DFT results

## trigonal Hf₄TiSe₈Te₂ (space group P3m1, trigonal)
rev-vdW-DF2 results
mean atomic volume: 25.1 Å^3/atom